{"compound": "pyrochlore Bi2Rh2O7", "method": "r2SCAN", "volume magnetization μ0M [T]": 0.031, "electron spin polarisation at εF [%]": -9}
{"compound": "Sr4SbTe2Br", "space_group": "I4/mmm", "method": "r2SCAN+rVV10", "effective mass of electrons [m0]": 0.37}